crystal; case; functional; remark; (0/-2) charge transition level above the VBM of amorphous HfO2 [eV]
O vacancy with Mg in place of Hf beside it near the interface of amorphous HfO2 on amorphous SiO2; 0.3 Å into the amorphous HfO2 from interface 1; HISS; "one site in one model; the same calculation in HSE06 missed its lab check"; 5.09